Calculated properties

We ran HSE06 on a two-dimensional crystal of CdMnCl4 (-1% uniaxial strain in its plane, at right angles to a shortest lattice vector) and found that its CBM depth below vacuum is 3.11 eV.
When a sheet of BiSbSeTe2 (+4% biaxial strain in its plane) is calculated with rSCAN (remark: doubtful), the CBM depth below vacuum is 5.21 eV.